According to rev-vdW-DF2, the CH₂CH₂CHCHCH ring adsorbed on Ru(101̄1) has a shortest adsorbate-to-substrate C–Ru bond distance of 2.15 Å, a shortest adsorbate-to-substrate H–Ru bond distance of 1.85 Å, a maximum C-C bond length within the adsorbate of 1.54 Å and a r(C–H) within the adsorbate of 1.20 Å.